## La<sub>4</sub>GaSb (C2/c, monoclinic), (100)-oriented surface, d<sub>slab</sub> = 4.1 Å
HSE06 results
remark: doubtful: it includes the strain energy of another functional's geometry
surface energy: 1.0 J/m²

## AgZnInTe<sub>3</sub> (Cm, monoclinic), (010)-oriented surface, d<sub>slab</sub> = 8.9 Å
vdW-DF3-opt1 results
remark: doubtful: it includes the strain energy of another functional's geometry
surface energy: 0.4 J/m²

## MgSc<sub>2</sub>Co (P4/mmm, tetragonal), (110)-oriented surface, d<sub>slab</sub> = 6.6 Å
PET-OMat-S (machine-learned potential) results
surface energy: 1.1 J/m²

## Sr2IrAuIn4 (Amm2), (010) surface, 6.7 Å film
PET-OMat-S (machine-learned potential) results
surface energy: 0.7 J/m²

## InAl<sub>2</sub>B<sub>2</sub>As<sub>5</sub> (Cm, monoclinic), (010)-oriented surface, d<sub>slab</sub> = 5.6 Å
BEEF-vdW results
remark: doubtful: it includes the strain energy of another functional's geometry
surface energy: 0.7 J/m²

## Mg4ZnIn5 (P4/mmm), (110) surface, 4.5 Å film
PBEsol results
surface energy: 0.7 J/m²

## KTaO<sub>3</sub> (potassium metatantalate) (C2/c, monoclinic), (010)-oriented surface, d<sub>slab</sub> = 10.6 Å
MACE-MPA-0+D3(BJ) (machine-learned potential) results
surface energy: 0.8 J/m²

## SrAu2P (I-4m2), (100) surface, 4.3 Å film
r2SCAN results
surface energy: 0.8 J/m²

## Ta3Nb3Pt2 (R32), (10-10) surface, 6.3 Å film
PBEsol results
surface energy: 2.8 J/m²

## L12 Ni<sub>3</sub>Ge (Pm-3m, cubic), (311)-oriented surface, d<sub>slab</sub> = 6.4 Å
PBEsol results
surface energy: 2.4 J/m²

## La2Pd3Zn6 (P-62m), (10-10) surface, 19.8 Å film
r²SCAN+SOC results
remark: doubtful: it includes the strain energy of another functional's geometry
surface energy: 1.1 J/m²

## RhCo2Ni (P3m1), (11-20) surface, 3.8 Å film
PBEsol results
surface energy: 2.7 J/m²

## Cd<sub>2</sub>Zn<sub>3</sub>S<sub>5</sub> (C2, monoclinic), (100)-oriented surface, d<sub>slab</sub> = 13.2 Å
PBEsol results
surface energy: 0.9 J/m²

## L12 ScRh<sub>3</sub>, (311)-oriented surface, d<sub>slab</sub> = 7.0 Å
PBEsol results
surface energy: 2.5 J/m²

## Sc3ZnN (R-3c), (10-10) surface, 7.1 Å film
PET-OMAD-S+D3(BJ) (machine-learned potential) results
surface energy: 2.2 J/m²

## ilmenite-type MgGeO3 (R-3), (10-11) surface, 12.3 Å film
r2SCAN results
surface energy: 1.8 J/m²

## Zn<sub>4</sub>SSe<sub>3</sub> (Cm, monoclinic), (010)-oriented surface, d<sub>slab</sub> = 5.9 Å
SevenNet-0 (machine-learned potential) results
surface energy: 0.4 J/m²

## Mg<sub>3</sub>WO<sub>6</sub> (P2<sub>1</sub>/c, monoclinic), (010)-oriented surface, d<sub>slab</sub> = 10.6 Å
PBEsol results
surface energy: 1.2 J/m²

## LaSbO4 (C2/c), (001) surface, 6.1 Å film
HSE06 results
surface energy: 1.1 J/m²

## K<sub>2</sub>NaZnF<sub>6</sub> (Fm-3m, cubic), (110)-oriented surface, d<sub>slab</sub> = 5.9 Å
r2SCAN results
surface energy: 0.5 J/m²

## orthorhombic platinum monosilicide, (001)-oriented surface, d<sub>slab</sub> = 5.9 Å
r2SCAN results
surface energy: 1.6 J/m²

## TaNiSi (R-3m, rhombohedral), (10-11)-oriented surface, d<sub>slab</sub> = 13.2 Å
MS-PBEl results
remark: doubtful: it includes the strain energy of another functional's geometry
surface energy: 2.3 J/m²

## Co<sub>4</sub>Cu (R-3m, rhombohedral), (10-11)-oriented surface, d<sub>slab</sub> = 8.5 Å
PBEsol results
surface energy: 2.8 J/m²

## LaCo2Zn5 (Immm), (010) surface, 3.6 Å film
r²SCAN+rVV10 results
surface energy: 1.5 J/m²

## Ti<sub>2</sub>Nb<sub>2</sub>CN<sub>3</sub> (P4mm, tetragonal), (110)-oriented surface, d<sub>slab</sub> = 6.5 Å
PET-OMat-S (machine-learned potential) results
surface energy: 1.0 J/m²

## Zr<sub>6</sub>B<sub>2</sub>CS<sub>3</sub> (C2/m, monoclinic), (100)-oriented surface, d<sub>slab</sub> = 22.5 Å
HSE06 results
remark: doubtful: it includes the strain energy of another functional's geometry
surface energy: 1.3 J/m²

## MgTaRh2 (I4/mmm), (100) surface, 4.2 Å film
PET-OMAD-S (machine-learned potential) results
surface energy: 1.7 J/m²

## HfV<sub>2</sub>P (Cmcm, orthorhombic), (110)-oriented surface, d<sub>slab</sub> = 12.6 Å
r2SCAN results
surface energy: 2.8 J/m²

## AgSbS2 (P2/c), (001) surface, 5.4 Å film
r2SCAN results
surface energy: 0.2 J/m²

## Hf<sub>4</sub>IrAu (P4/mmm, tetragonal), (110)-oriented surface, d<sub>slab</sub> = 6.8 Å
r²SCAN+D3(BJ) results
remark: doubtful: it includes the strain energy of another functional's geometry
surface energy: 2.3 J/m²

## La<sub>4</sub>Sn<sub>2</sub>O (I4/mmm, tetragonal), (100)-oriented surface, d<sub>slab</sub> = 9.6 Å
PBEsol results
surface energy: 0.9 J/m²

## Zr2NiSi2 (C2/m), (010) surface, 7.7 Å film
PET-OMat-S (machine-learned potential) results
surface energy: 2.2 J/m²